First-principles data

the reaction Hf(N(CH3)2)3(NH)* → Hf(N(CH3)2)2(NH)* + N(CH3)2* on Hf/N-terminated HfN(100); rev-vdW-DF2; TS Hf···N distance (bond cleavage): 3.40 Å; modulus of the imaginary harmonic frequency of the transition structure on a rigid slab: 137 cm^-1; net atomic Bader charges summed over the adsorbate in the transition state: -1.12 e; zero-point energy correction to the forward activation energy: -0.02 eV